{"formula": "hexagonal MoSi2", "case": "Ti_i defect, with the pure elements as reservoirs", "xc": "rev-vdW-DF2 with HSE06 band edges", "remark": "an unsure finite-size correction; a lower state may be missing; not checked against measurements", "defect formation energy E^f for a mid-gap Fermi level [eV]": 6.94, "lowest-formation-energy charge state at midgap [e]": 0.00}
{"formula": "rutile (TiO2)", "case": "Ba_Ti defect, with the pure elements as reservoirs", "xc": "rev-vdW-DF2 with HSE06 band edges", "remark": "not converged with the cell's size; not checked against measurements", "defect formation energy E^f for a mid-gap Fermi level [eV]": 6.32, "lowest-formation-energy charge state at midgap [e]": -2}
{"formula": "ZnInGaO4", "sg": "R3m", "case": "La_In defect, with the pure elements as reservoirs", "xc": "rev-vdW-DF2 with HSE06 band edges", "remark": "not checked against measurements", "defect formation energy E^f for a mid-gap Fermi level [eV]": -3.59, "lowest-formation-energy charge state at midgap [e]": 0.00}
{"formula": "YAG (Y3Al5O12)", "case": "Ti_Y defect, with the pure elements as reservoirs", "xc": "r2SCAN with HSE06 band edges", "remark": "not checked against measurements", "defect formation energy E^f for a mid-gap Fermi level [eV]": 2.84, "lowest-formation-energy charge state at midgap [e]": 1}
{"formula": "ZrO2", "sg": "P42/nmc", "case": "Ru on Zr's site, with the pure elements as reservoirs", "xc": "rev-vdW-DF2 with HSE06 band edges", "remark": "not checked against measurements", "defect formation energy E^f for a mid-gap Fermi level [eV]": 9.26, "lowest-formation-energy charge state at midgap [e]": 0.00}
{"formula": "Pb2ZrTiO6", "sg": "R3m", "case": "Sb_Zr defect, with the pure elements as reservoirs", "xc": "rev-vdW-DF2 with HSE06 band edges", "remark": "not checked against measurements", "defect formation energy E^f for a mid-gap Fermi level [eV]": 6.35, "lowest-formation-energy charge state at midgap [e]": 1}
{"formula": "alpha-GaN", "case": "Pd_Ga defect, with the pure elements as reservoirs", "xc": "rev-vdW-DF2 with HSE06 band edges", "remark": "not checked against measurements", "defect formation energy E^f for a mid-gap Fermi level [eV]": 5.21, "lowest-formation-energy charge state at midgap [e]": 0.00}
{"formula": "sphalerite ZnTe", "case": "Ru_Zn defect, with the pure elements as reservoirs", "xc": "rev-vdW-DF2 with HSE06 band edges", "remark": "not checked against measurements", "defect formation energy E^f for a mid-gap Fermi level [eV]": 3.09, "lowest-formation-energy charge state at midgap [e]": 0.00}